compound & case & theory & remark & bond dissociation energy at 0 K [eV] \\
\hline
reaction GeF$_3$I(g) → GeF$_2$I(g) + F(g) & - & PBE0-D3(BJ)//ωB97X-D3(BJ) & not checked against measurements & 4.91 \\
gas-phase dissociation TaO(OMe) → TaO + OCH3 & - & PBE0-D3(BJ)//ωB97X-D3(BJ) & not checked against measurements & 4.58 \\
the gas-phase dissociation CF2BrCF2Br → CF2BrCFBr + F & parent molecule: 1,2-dibromotetrafluoroethane & ωB97M-V//ωB97X-D3(BJ) & not checked against measurements & 4.92 \\
fragmentation of CO into carbon and oxygen atoms in the vapor phase & - & ωB97M-V//ωB97X-D3(BJ) & not checked against measurements & 11.13 \\
gas-phase dissociation As(SiMe3)Cl2 → AsCl2 + SiMe3 & - & PBE0-D3(BJ)//ωB97X-D3(BJ) & not checked against measurements & 2.69 \\
gas-phase dissociation Ga(EtCp)Me2 → GaMe2 + EtCp & - & B2GP-PLYP-D3(BJ)//ωB97X-D3(BJ) & not checked against measurements & 3.04 \\
reaction SeO$_2$Br$_2$(g) → SeOBr$_2$(g) + O(g) & - & ωB97M-V//ωB97X-D3(BJ) & not checked against measurements & 2.19 \\
reaction CF$_3$CO(g) → CF$_2$CO(g) + F(g) & parent molecule: trifluoroacetyl radical & r²SCAN-D4//ωB97X-D3(BJ) & not checked against measurements & 3.93 \\